{"compound": "Hg₂Mg₅Rh₄", "space_group": "#139", "method": "a learned potential, on a structure that the potential relaxed and DFT didn't", "mean atomic volume of the structure optimised with a machine-learned potential and not with DFT [A^3/atom]": 15.92, "MLFF formation energy E_form of the MLFF-optimised structure without DFT re-optimisation [eV per atom]": -0.409, "ΔE_MLIP vs. competing phases (MLIP-relaxed, not DFT-relaxed) [meV/atom]": 25}
{"compound": "Nb₂S₄Sn", "space_group": "#155", "method": "a learned potential, on a structure that the potential relaxed and DFT didn't", "mean atomic volume of the structure optimised with a machine-learned potential and not with DFT [A^3/atom]": 19.95, "MLFF formation energy E_form of the MLFF-optimised structure without DFT re-optimisation [eV per atom]": -1.057, "ΔE_MLIP vs. competing phases (MLIP-relaxed, not DFT-relaxed) [meV/atom]": 60}
{"compound": "Ag₄Al₄Cu₃", "space_group": "#139", "method": "a learned potential, on a structure that the potential relaxed and DFT didn't", "mean atomic volume of the structure optimised with a machine-learned potential and not with DFT [A^3/atom]": 14.63, "MLFF formation energy E_form of the MLFF-optimised structure without DFT re-optimisation [eV per atom]": -0.085, "ΔE_MLIP vs. competing phases (MLIP-relaxed, not DFT-relaxed) [meV/atom]": 52}
{"compound": "Al2Mo3N6", "space_group": "P63/mcm", "method": "a learned potential, on a structure that the potential relaxed and DFT didn't", "mean atomic volume of the structure optimised with a machine-learned potential and not with DFT [A^3/atom]": 9.55, "MLFF formation energy E_form of the MLFF-optimised structure without DFT re-optimisation [eV per atom]": -0.859, "ΔE_MLIP vs. competing phases (MLIP-relaxed, not DFT-relaxed) [meV/atom]": 6}
{"compound": "B₇₂KMg₃₅", "space_group": "#191", "method": "a learned potential, on a structure that the potential relaxed and DFT didn't", "mean atomic volume of the structure optimised with a machine-learned potential and not with DFT [A^3/atom]": 9.61, "MLFF formation energy E_form of the MLFF-optimised structure without DFT re-optimisation [eV per atom]": -0.124, "ΔE_MLIP vs. competing phases (MLIP-relaxed, not DFT-relaxed) [meV/atom]": 40}
{"compound": "Au₂N₃Ti₄", "space_group": "#164", "method": "a learned potential, on a structure that the potential relaxed and DFT didn't", "mean atomic volume of the structure optimised with a machine-learned potential and not with DFT [A^3/atom]": 11.87, "MLFF formation energy E_form of the MLFF-optimised structure without DFT re-optimisation [eV per atom]": -1.294, "ΔE_MLIP vs. competing phases (MLIP-relaxed, not DFT-relaxed) [meV/atom]": 54}
{"compound": "N₃PdW₂", "space_group": "#187", "method": "a learned potential, on a structure that the potential relaxed and DFT didn't", "mean atomic volume of the structure optimised with a machine-learned potential and not with DFT [A^3/atom]": 10.91, "MLFF formation energy E_form of the MLFF-optimised structure without DFT re-optimisation [eV per atom]": -0.281, "ΔE_MLIP vs. competing phases (MLIP-relaxed, not DFT-relaxed) [meV/atom]": 39}
{"compound": "KMg₂SbSnSr", "space_group": "#129", "method": "a learned potential, on a structure that the potential relaxed and DFT didn't", "mean atomic volume of the structure optimised with a machine-learned potential and not with DFT [A^3/atom]": 30.26, "MLFF formation energy E_form of the MLFF-optimised structure without DFT re-optimisation [eV per atom]": -0.677, "ΔE_MLIP vs. competing phases (MLIP-relaxed, not DFT-relaxed) [meV/atom]": 9}
{"compound": "NaTe₈W₆", "space_group": "#148", "method": "a learned potential, on a structure that the potential relaxed and DFT didn't", "mean atomic volume of the structure optimised with a machine-learned potential and not with DFT [A^3/atom]": 24.54, "MLFF formation energy E_form of the MLFF-optimised structure without DFT re-optimisation [eV per atom]": -0.145, "ΔE_MLIP vs. competing phases (MLIP-relaxed, not DFT-relaxed) [meV/atom]": 75}
{"compound": "Ga₂O₃Ti₄", "space_group": "#164", "method": "a learned potential, on a structure that the potential relaxed and DFT didn't", "mean atomic volume of the structure optimised with a machine-learned potential and not with DFT [A^3/atom]": 13.40, "MLFF formation energy E_form of the MLFF-optimised structure without DFT re-optimisation [eV per atom]": -1.699, "ΔE_MLIP vs. competing phases (MLIP-relaxed, not DFT-relaxed) [meV/atom]": 297}
{"compound": "CdCu₂SnTe₄", "space_group": "#4", "method": "a learned potential, on a structure that the potential relaxed and DFT didn't", "mean atomic volume of the structure optimised with a machine-learned potential and not with DFT [A^3/atom]": 29.02, "MLFF formation energy E_form of the MLFF-optimised structure without DFT re-optimisation [eV per atom]": -0.223, "ΔE_MLIP vs. competing phases (MLIP-relaxed, not DFT-relaxed) [meV/atom]": 59}
{"compound": "BeGe₈Mn₈Pd₁₅", "space_group": "#216", "method": "a learned potential, on a structure that the potential relaxed and DFT didn't", "mean atomic volume of the structure optimised with a machine-learned potential and not with DFT [A^3/atom]": 14.44, "MLFF formation energy E_form of the MLFF-optimised structure without DFT re-optimisation [eV per atom]": -0.427, "ΔE_MLIP vs. competing phases (MLIP-relaxed, not DFT-relaxed) [meV/atom]": 70}
{"compound": "AlGeZr", "space_group": "#129", "method": "a learned potential, on a structure that the potential relaxed and DFT didn't", "mean atomic volume of the structure optimised with a machine-learned potential and not with DFT [A^3/atom]": 17.89, "MLFF formation energy E_form of the MLFF-optimised structure without DFT re-optimisation [eV per atom]": -0.559, "ΔE_MLIP vs. competing phases (MLIP-relaxed, not DFT-relaxed) [meV/atom]": 81}
{"compound": "C₈Lu₃V₇", "space_group": "#87", "method": "a learned potential, on a structure that the potential relaxed and DFT didn't", "mean atomic volume of the structure optimised with a machine-learned potential and not with DFT [A^3/atom]": 11.48, "MLFF formation energy E_form of the MLFF-optimised structure without DFT re-optimisation [eV per atom]": -0.474, "ΔE_MLIP vs. competing phases (MLIP-relaxed, not DFT-relaxed) [meV/atom]": 93}
{"compound": "YWN3", "space_group": "Iba2", "method": "a learned potential, on a structure that the potential relaxed and DFT didn't", "mean atomic volume of the structure optimised with a machine-learned potential and not with DFT [A^3/atom]": 13.25, "MLFF formation energy E_form of the MLFF-optimised structure without DFT re-optimisation [eV per atom]": -0.986, "ΔE_MLIP vs. competing phases (MLIP-relaxed, not DFT-relaxed) [meV/atom]": 34}
{"compound": "As₇BiCu₂₄HgS₃₁", "space_group": "#8", "method": "a learned potential, on a structure that the potential relaxed and DFT didn't", "mean atomic volume of the structure optimised with a machine-learned potential and not with DFT [A^3/atom]": 18.41, "MLFF formation energy E_form of the MLFF-optimised structure without DFT re-optimisation [eV per atom]": -0.268, "ΔE_MLIP vs. competing phases (MLIP-relaxed, not DFT-relaxed) [meV/atom]": 25}
{"compound": "B₈Mo₂Nb₂PtTi₃", "space_group": "#47", "method": "a learned potential, on a structure that the potential relaxed and DFT didn't", "mean atomic volume of the structure optimised with a machine-learned potential and not with DFT [A^3/atom]": 10.44, "MLFF formation energy E_form of the MLFF-optimised structure without DFT re-optimisation [eV per atom]": -0.827, "ΔE_MLIP vs. competing phases (MLIP-relaxed, not DFT-relaxed) [meV/atom]": 33}
{"compound": "Ti2AgN", "space_group": "C2/m", "method": "a learned potential, on a structure that the potential relaxed and DFT didn't", "mean atomic volume of the structure optimised with a machine-learned potential and not with DFT [A^3/atom]": 13.51, "MLFF formation energy E_form of the MLFF-optimised structure without DFT re-optimisation [eV per atom]": -0.916, "ΔE_MLIP vs. competing phases (MLIP-relaxed, not DFT-relaxed) [meV/atom]": 84}
{"compound": "Na2MgCl4", "space_group": "Imma", "method": "a learned potential, on a structure that the potential relaxed and DFT didn't", "mean atomic volume of the structure optimised with a machine-learned potential and not with DFT [A^3/atom]": 24.08, "MLFF formation energy E_form of the MLFF-optimised structure without DFT re-optimisation [eV per atom]": -2.142, "ΔE_MLIP vs. competing phases (MLIP-relaxed, not DFT-relaxed) [meV/atom]": 31}
{"compound": "In₂Sn₂Te₃", "space_group": "#166", "method": "a learned potential, on a structure that the potential relaxed and DFT didn't", "mean atomic volume of the structure optimised with a machine-learned potential and not with DFT [A^3/atom]": 30.83, "MLFF formation energy E_form of the MLFF-optimised structure without DFT re-optimisation [eV per atom]": -0.280, "ΔE_MLIP vs. competing phases (MLIP-relaxed, not DFT-relaxed) [meV/atom]": 47}
{"compound": "BaIr₃RuSc₄", "space_group": "#129", "method": "a learned potential, on a structure that the potential relaxed and DFT didn't", "mean atomic volume of the structure optimised with a machine-learned potential and not with DFT [A^3/atom]": 20.05, "MLFF formation energy E_form of the MLFF-optimised structure without DFT re-optimisation [eV per atom]": -0.781, "ΔE_MLIP vs. competing phases (MLIP-relaxed, not DFT-relaxed) [meV/atom]": 100}
{"compound": "LaLiNaRuSi", "space_group": "#129", "method": "a learned potential, on a structure that the potential relaxed and DFT didn't", "mean atomic volume of the structure optimised with a machine-learned potential and not with DFT [A^3/atom]": 24.68, "MLFF formation energy E_form of the MLFF-optimised structure without DFT re-optimisation [eV per atom]": -0.395, "ΔE_MLIP vs. competing phases (MLIP-relaxed, not DFT-relaxed) [meV/atom]": 77}
{"compound": "MnO₆Ti₂", "space_group": "#70", "method": "a learned potential, on a structure that the potential relaxed and DFT didn't", "mean atomic volume of the structure optimised with a machine-learned potential and not with DFT [A^3/atom]": 10.87, "MLFF formation energy E_form of the MLFF-optimised structure without DFT re-optimisation [eV per atom]": -2.736, "ΔE_MLIP vs. competing phases (MLIP-relaxed, not DFT-relaxed) [meV/atom]": 51}
{"compound": "Cu₂O₄V", "space_group": "#70", "method": "a learned potential, on a structure that the potential relaxed and DFT didn't", "mean atomic volume of the structure optimised with a machine-learned potential and not with DFT [A^3/atom]": 11.79, "MLFF formation energy E_form of the MLFF-optimised structure without DFT re-optimisation [eV per atom]": -1.458, "ΔE_MLIP vs. competing phases (MLIP-relaxed, not DFT-relaxed) [meV/atom]": 70}